Q: What does LDA give for a two-dimensional crystal of YInCl2 (No. 160) (3 layers) (remark: doubtful)?
A: The E_vac − EF is 4.90 eV.